{"compound": "β-Si₃N₄ (0001) facet functionalized with NH₂ at 6.0/nm² and NH at 6.0/nm²", "system": "Si atom (in C4H12N2Si; bonded to 2 N, and to N of the surface) of the adsorbed product of the step N-SiH(NMe2)2* + H → N-Si(NMe2)2* + H2 (earlier: SiH(NMe2)3 binds at N-H and loses NMe2 as HNMe2), coverage 0.67 per nm²", "method": "HSE06 ΔSCF on r2SCAN+rVV10 geometries", "remark": "its lab check passed, but had no case like this; the product may have lower forms", "binding energy Eb of the silicon 2p3/2 level with respect to the vacuum level of the surface without adsorbates (calibrated to one measured line) [eV]": 104.85, "Si 2p3/2 chemical shift referenced to the substrate's own Si 2p3/2 line [eV]": 0.18}
{"compound": "clean Si(100)-p(2×2) with buckled dimers", "system": "surface Si atom (bonded to 3 Si, and to Ta of the adsorbate; 0.2 Å below the adsorbate-free surface's top heavy atom) beside intact adsorbed Ta(NtBu)(NEt2)3, coverage 0.42 per nm²", "method": "r2SCAN ΔSCF on r2SCAN+rVV10 geometries", "remark": "its lab check passed, but had no case like this; at best metastable, as a reacted form is lower", "binding energy Eb of the silicon 2p3/2 level with respect to the vacuum level of the surface without adsorbates (calibrated to one measured line) [eV]": 103.59, "Si 2p3/2 chemical shift referenced to the substrate's own Si 2p3/2 line [eV]": -0.66, "ΔBE_initial(Si 2p3/2) vs. substrate peak [eV]": -0.60, "final-state term of ΔEB(Si 2p3/2) relative to the substrate peak [eV]": -0.06}